| Compound | Symmetry | Case | Theory | Remark | Surface energy [J/m²] | expt. |
|---|---|---|---|---|---|---|
| pseudobrookite Ti2MgO5(001) slab | - | 5.1 Å film | DFT-PBEsol | doubtful: it includes the strain energy of another functional's geometry | 1.36 | - |
| PdFeSi2(001) slab | P2_1, monoclinic | 4.7 Å film | DFT (r2SCAN) | doubtful: it includes the strain energy of another functional's geometry | 1.22 | - |
| Ga2BaAs2(010) slab | P2_1/c, monoclinic | 9.9 Å film | PET-MAD-S 1.6 (machine-learned potential) | - | 0.77 | - |
| rhombohedral Bi(11-20) slab | R-3m, rhombohedral | 11.5 Å film | DFT (LDA) | doubtful: it includes the strain energy of another functional's geometry | 0.49 | Bi (phase not stated): mean surface energy 0.5 J/m² (513 K) |
| LaFeSi | P4/nmm | (100) surface, 10.1 Å film | DFT (LDA) | doubtful: it includes the strain energy of another functional's geometry | 1.64 | - |
| In3GaAlP5 | Imm2 | (010) surface, 4.0 Å film | rev-vdW-DF2 | doubtful: it includes the strain energy of another functional's geometry | 0.70 | - |
| BiAgOTe(100) slab | P4/nmm, tetragonal | 8.1 Å film | SevenNet-l3i5 (machine-learned potential) | - | 0.31 | - |
| scheelite NbLaO4(001) slab | - | 8.6 Å film | PET-OMAD-S (machine-learned potential) | - | 0.37 | - |